DFT results

Sr3SnS4 (strontium tin sulfide) (space group #221) by r2SCAN+rVV10, averaged at 300 K => mean hole mass 0.08 mₑ
InSnO2 (space group I4/mmm) by r2SCAN meta-GGA => formation energy -1.5 eV per atom